First-principles data

HfZrRuZn [I4/mmm] / HISS / volume per atom: 18 Å³/atom
AgGeP [R3m] / PET-OMAD-S (machine-learned potential) / volume per atom: 22 Å³/atom